Computed values

Crystal; System; Method; Remark; Result
low-quartz SiO2 (0001) surface covered with geminal silanols at 9.7 OH groups per nm²; "etch step (*O)SiF3 + Cl2(g) → *OCl + SiClF3(g) (Cl2 breaking the last Si-O back bond; once the site has reacted with 1 HF), 1.44 nm² cell"; HSE06-D3(BJ)//r2SCAN+rVV10; -; "computed gap of the thin slab with its surface states (before the step) 7.45 eV; highest occupied level of the slab (before the step, relative to vacuum) -9.12 eV; lowest unoccupied level of the slab (before the step, relative to vacuum) -1.66 eV; computed gap of the thin slab with its surface states (at the transition state) 4.49 eV; computed gap of the thin slab with its surface states (after the step, with any gaseous product gone) 5.60 eV; highest occupied level of the slab (after the step, with any gaseous product gone, relative to vacuum) -8.56 eV"
otherwise Cl-terminated Si(001)-(2×1); reaction CH3* + H* → CH4(g) (recombinative desorption) at the two atoms of one dimer (Si-CH3 and Si-H), 2.36 nm² cell; HSE06-D3(BJ)//r2SCAN+rVV10; "its k-points omit Γ, so the gap may be too wide; the reference surface relaxed to a lower form"; "computed gap of the thin slab with its surface states (before the step) 2.29 eV; highest occupied level of the slab (before the step, relative to vacuum) -6.54 eV; lowest unoccupied level of the slab (before the step, relative to vacuum) -4.25 eV; computed gap of the thin slab with its surface states (at the transition state) 1.89 eV; computed gap of the thin slab with its surface states (after the step, with any gaseous product gone) 1.55 eV; highest occupied level of the slab (after the step, with any gaseous product gone, relative to vacuum) -6.30 eV"
β-Si3N4(0001) with 6.0 NH2 and 6.0 NH per nm²; etch step (*N)2(*NH)SiBr + HF(g) + H2O(g) → (*N)2(*NH)SiF + HBr(g) + H2O(g) (HF replacing Br, with H2O as the proton's relay), 1.50 nm² cell; r2SCAN+rVV10; the saddle covers only part of the step; computed gap of the thin slab with its surface states (at the transition state) 2.84 eV
Ge(110), with one H on each top Ge atom; etch step (*Ge)(*GeH)2GeH + H2O(g) → (*Ge)(*GeH)2Ge(OH) + H2(g) (H2O replacing H), 1.36 nm² cell; HSE06-D3(BJ)//r2SCAN+rVV10; its k-points omit Γ, so the gap may be too wide; "computed gap of the thin slab with its surface states (before the step) 2.47 eV; highest occupied level of the slab (before the step, relative to vacuum) -5.13 eV; lowest unoccupied level of the slab (before the step, relative to vacuum) -2.66 eV; computed gap of the thin slab with its surface states (at the transition state) 2.39 eV; computed gap of the thin slab with its surface states (after the step, with any gaseous product gone) 2.47 eV; highest occupied level of the slab (after the step, with any gaseous product gone, relative to vacuum) -5.30 eV"